Computed values

Task: estimate the r²SCAN result for Y(HSO4)3·H2O (P-1).
Answer: E_above_hull 0.0 meV per atom, atomisation energy per atom 4.43 eV/atom and mass density 2.68 g cm⁻³